Fe at the Σ5 (310)[001] symmetric tilt grain boundary in bcc Mo, one solute atom per 0.78 nm² / r²SCAN (remark: not checked against measurements) / free-surface segregation energy, ΔE<sub>seg</sub>^FS, relative to substitutional solute in bulk Mo, for the lowest-energy site on either fracture surface (negative = segregation favored): -0.89 eV